Computed values

Crystal; Space group; Functional; Result
C12H7FO3; P-1; r²SCAN+rVV10; "E_hull 268 meV/atom; E_coh 5.45 eV atom⁻¹; ρ 1.69 g/cm3"
MnPd9Zn2; P4/mmm; DFT (r2SCAN); "fractional change in magnetic moment per fractional change in volume 0.44; inverse volume compressibility 167 GPa"
Sc2Co3Ge5; Cmc2_1; DFT (r2SCAN); "minimum cobalt–germanium bond distance d_min 2.28 Å; minimum scandium–cobalt bond distance d_min 2.58 Å; minimum scandium–germanium bond distance d_min 2.76 Å"
Lu6IrO12; R-3; DFT (r2SCAN); m_e* 17.00 m_0
Cs3PuO4(OH)2·3H2O; C2/c; r²SCAN shifted to the HSE06 gap; "589 nm refractive index along an indicatrix axis inclined at 6° to a 1.65; b-axis refractive index at 589 nm 1.76; principal refractive index at 589 nm (axis nearly normal to the ab plane) 1.81"
Bi2Te3; C2/m; r²SCAN shifted to the HSE06 gap + SOC; "theoretical excess of the optical onset over the energy gap 0.04 eV; direct-transition absorption onset at α = 10 × 10⁴ cm⁻¹ 0.93 eV; direct absorption coefficient at 589 nm 75 per μm; photovoltaic efficiency limit of a 0.5 μm film from direct optical transitions 10.2 %"
Cr5O8; C2/m; r²SCAN+U; "ρλ figure of merit along the worst transport axis 81.2 ×10⁻¹⁶ Ω m²; charge-current spin polarization P_j 100 %"
TiZn4; Imma; DFT (r2SCAN); volume 15 Å³/atom
La2WC2; P4_2/mnm; DFT (r2SCAN); "density of states at the Fermi level with spin-orbit coupling 0.59 per eV per atom; E_coh with spin-orbit coupling 6.37 eV atom⁻¹"
Sc3Zr4TaN8; R-3m; DFT (r2SCAN); "elastic constant C11 477 GPa; elastic constant C12 129 GPa; elastic constant C13 157 GPa; elastic constant C33 452 GPa; elastic constant C44 189 GPa; elastic constant C14 -25.2 GPa"
Y4GeSeS2; P2/m; DFT (r2SCAN); D(E_F) 0.31 per eV per atom
GdCrB4; Pbam; DFT (r2SCAN); "average QTAIM charge of Gd 1.61 e; average QTAIM charge of Cr 0.90 e; average QTAIM charge of B -0.63 e"
ordered Sn0.25Ge0.75Te; Pmmm; r²SCAN+rVV10; "elastic constant C44 19.9 GPa; elastic constant C55 79.8 GPa; elastic constant C66 26.6 GPa"
Pd2Cu3Ag; P4/mmm; DFT (r2SCAN); "Pd-4d N(E_F) per eV per Pd atom 0.17; Cu-3d N(E_F) per eV per Cu atom 0.10; Ag-4d N(E_F) per eV per Ag atom 0.030"
inverse spinel NiAl2O4; Imma; r²SCAN+U; "elastic constant C44 64.4 GPa; elastic constant C55 133 GPa; elastic constant C66 58.3 GPa"
dittmarite-type KNiPO4·H2O; -; r²SCAN+U; "n(P 3p) per atom summed over filled states 1.1; centre of gravity of the occupied P 3p states with respect to the top of the valence band -4.95 eV; n(O 2p) per atom summed over filled states 5.1; centre of gravity of the occupied O 2p states with respect to the top of the valence band -3.16 eV"